Simulation summary

formula	space group	theory	result	experimental value
GeLa	Cmcm	DFT (r2SCAN)	compressive thermal stress along a per unit temperature rise in a fixed cell at 300 K 1.7 MPa/K; thermal pressure slope ∂Pth/∂T along b at 300 K 2.9 MPa/K; temperature derivative of thermal pressure in the c direction at 300 K 2.7 MPa/K	-
Bi2BrO4Sm	P4/mmm	DFT (r2SCAN)	square root of the c-axis mean-square displacement (MSD) of Sm at 298 K 0.090 Å; rms displacement of Sm perpendicular to c at 298 K 0.069 Å; square root of the c-axis mean-square displacement (MSD) of Bi at 298 K 0.079 Å; rms displacement of Bi perpendicular to c at 298 K 0.076 Å; square root of the c-axis mean-square displacement (MSD) of O at 298 K 0.096 Å; rms displacement of O perpendicular to c at 298 K 0.080 Å	-
AlCu2GaS4	I-42m	hybrid DFT (HSE06)	high-frequency dielectric constant 5.88; optical refractive index 2.43; optical birefringence 0.057; reflectivity below the band gap 0.173; αe 21.8 Å³ per formula unit	-
θ-Al2Cu	I4/mcm	DFT (r2SCAN)	orientation-averaged linear CTE (100 K) 7.9 ppm/K; orientation-averaged linear CTE (200 K) 13.1 ppm/K; orientation-averaged linear CTE (300 K) 14.7 ppm/K; orientation-averaged linear CTE (400 K) 15.3 ppm/K; orientation-averaged linear CTE (500 K) 15.6 ppm/K; orientation-averaged linear CTE (700 K) 15.9 ppm/K	linear thermal expansion coefficient = 16.1 10⁻⁶/K